Sc$_2$Ni$_9$Ga in P4/mmm, +2.4% biaxial strain in the (001) plane, other dimensions held by r²SCAN -> net magnetization 0.2 μB per atom
MnFeGe in Pmmn, at 8 GPa by r²SCAN -> net magnetization 1.8 μB per atom
Cr2FeCo9N3 in P-3m1 by MS-B86bl -> net magnetization 1.5 μB per atom
Hf$_3$MnPd$_{12}$ in P4/mmm, +1.5% shear strain between [001] and [110] by r²SCAN -> net magnetization 0.3 μB per atom
PuB12 in Fm-3m by PBEsol+D3(BJ)-ATM -> net magnetization 0.3 μB per atom
NiCo$_6$Al in P4/mmm by LDA -> net magnetization 1.1 μB per atom
IrNi$_7$ in Fm$\bar{3}$m by WC -> net magnetization 0.5 μB per atom
AgMnI$_4$ in C2 by r²SCAN (remark: not the ground state) -> net magnetization 0.0 μB per atom
TiVO3 in R3c by PBE+U -> net magnetization 0.0 μB per atom
SrRhF$_6$ in R$\bar{3}$m by BEEF-vdW -> net magnetization 0.1 μB per atom
CrNi$_2$Al in Pm$\bar{3}$m by r²SCAN (remark: not the ground state) -> net magnetization 1.1 μB per atom
Ba$_2$RuCoO$_6$ in Fm$\bar{3}$m by PBEsol -> net magnetization 0.5 μB per atom